r2SCAN+rVV10 gives rhombohedral potassium terbium erbium selenide K4Tb3ErSe8 [R-3m, no. 166] a ΔE(VB1–VB2) of 0.00 eV.

r2SCAN+rVV10 gives C6H6ClO2PSn [P-1] a ΔE(VB1–VB2) of 0.07 eV.

r2SCAN+rVV10 predicts that orthorhombic calcium copper scandium telluride CaCuScTe3 [Cmcm, no. 63] has a ΔE(VB1–VB2) of 0.00 eV.

r2SCAN+rVV10 gives KTlPb2Cl8 [P2/m] a ΔE(VB1–VB2) of 0.38 eV.

r²SCAN gives KAlH4 [Pnma] a ΔE(VB1–VB2) of 0.00 eV.

r²SCAN predicts that cubic scandium carbide Sc4C3 [I-43d, no. 220] has a ΔE(VB1–VB2) of 0.00 eV.

r²SCAN predicts that monoclinic thallium silver palladium oxide Tl2Ag2PdO6 [C2/m, no. 12] has a ΔE(VB1–VB2) of 0.37 eV.

r²SCAN gives orthorhombic cadmium beryllium sulfide CdBeS2 [Pmc21, no. 26] a ΔE(VB1–VB2) of 0.23 eV.

r2SCAN+rVV10 gives monoclinic C16H16N6 [P21/c, no. 14] a ΔE(VB1–VB2) of 0.00 eV.

r2SCAN+rVV10 gives triclinic C5H11IN2OS [P-1, no. 2] a ΔE(VB1–VB2) of 0.10 eV.

r2SCAN+rVV10 predicts that cubic potassium bismuth telluride K3BiTe3 [P213, no. 198] has a ΔE(VB1–VB2) of 0.00 eV.

r2SCAN+rVV10 gives trigonal thallium lead dysprosium chloride TlPbDyCl6 [P-31c, no. 163] a ΔE(VB1–VB2) of 0.00 eV.

r2SCAN+rVV10 predicts that orthorhombic Cs2CaCl3F [Immm, no. 71] has a ΔE(VB1–VB2) of 0.00 eV.

r2SCAN+rVV10 predicts that triclinic C30H34P2S2 [P1, no. 1] has a ΔE(VB1–VB2) of 0.38 eV.

r2SCAN+rVV10 gives C10H9BrN2O3 [P-1] a ΔE(VB1–VB2) of 0.34 eV.

r2SCAN+rVV10 gives orthorhombic Ag4BrCl2F [Pmn21, no. 31] a ΔE(VB1–VB2) of 0.00 eV.